First-principles data

LDA run on LiNbTe2 (P63/mmc) finished: atomic volume = 21.9 A^3/atom